formula & space group & theory & result & observed \\
\hline
rhombohedral AlCOY & R-3m & r2SCAN+rVV10 & density 4.59 g/cm3; formation energy ΔE_cp relative to the most competing phases 56 meV/atom; cohesive energy E_c 6.50 eV per atom & - \\
monoclinic Nb2O7Sr2 & C2/m & r2SCAN & density 4.00 g/cm3; formation energy ΔE_cp relative to the most competing phases 75 meV/atom; cohesive energy E_c 6.43 eV per atom & Nb2O7Sr2 (Cmc21): density = 5.1 g/cm³ (X-ray density) \\
monoclinic BaLaMgO6Ru & Pc & r2SCAN & density 6.50 g/cm3; formation energy ΔE_cp relative to the most competing phases 14 meV/atom; cohesive energy E_c 5.76 eV per atom & - \\
rhombohedral MoRu3Y2 & R-3m & r2SCAN+rVV10 & density 8.87 g/cm3; formation energy ΔE_cp relative to the most competing phases -22 meV/atom; cohesive energy E_c 6.07 eV per atom; electronic density of states at the Fermi level N(E_F) 0.66 per eV per atom & - \\